Simulation summary

[r2SCAN] WSi2 (I4/mmm), C11b structure, in shear on (013) along [100], other stresses relaxed: volume change (at 19% shear strain) = 3.3 %, volume change (at 21% shear strain) = 4.2 %, volume change (at 24.5% shear strain) = 6.7 %